Calculated properties

monolayer of SnS-type SnGeTe2 whose upper sublayer holds Ge and Te and whose lower sublayer holds Sn and Te, relaxed from a polar initial structure
functional: r2SCAN+rVV10
remark: not checked against measurements
lattice constant along the armchair axis: 4.620 Å
lattice constant along the zigzag axis: 4.321 Å
thickness between its outer atomic planes: 2.94 Å
polar displacement of the metals along the armchair axis: 0.349 Å
in-plane 2D polarization: 335 pC/m
electrostatic potential step (vacuum above minus below): -0.316 V

an SnS-type monolayer of Si2SeTe (Si and Se above, Si and Te below), relaxed from a polar start
functional: LDA
remark: not checked against measurements; another form is lower than the polar one
lattice constant along the armchair axis: 4.077 Å
lattice constant along the zigzag axis: 3.919 Å